Cu<sub>2</sub>CdSnTeSe<sub>3</sub> in Cm, Cu vacancy, under the most favorable growth conditions for the defect / r²SCAN+rVV10 with HSE06 band edges / defect formation energy at the valence band maximum (q = 0) 0.53 eV / defect formation energy at the valence band maximum (q = -1) 0.57 eV
C15 GdFe2 in Fd-3m, (111) surface, ending in half a plane of Fe over Gd / DFT-r2SCAN / local moment on the iron atoms nearest the surface 2.78 μB / local moment on the gadolinium atoms nearest the surface 7.51 μB
indium monosulfide in R3m, In vacancy, under growth conditions most conducive to the defect, on the 3a site at (0, 0, 0) / r²SCAN+rVV10 with HSE06 band edges (remark: further charges may be stable) / defect formation energy at the valence band maximum (q = +1) 3.13 eV / defect formation energy at the valence band maximum (q = 0) 3.07 eV / defect formation energy at the valence band maximum (q = -1) 3.14 eV / defect formation energy at the valence band maximum (q = -2) 5.10 eV / defect formation energy at the valence band maximum (q = -3) 6.80 eV
Y<sub>3</sub>CuSiS<sub>7</sub> in P6<sub>3</sub>, Si vacancy / r²SCAN with HSE06 band edges (remark: further charges may be stable) / E(-2/-4) - E<sub>VBM</sub> 1.82 eV / E<sub>CBM</sub> - E(-2/-4) 0.93 eV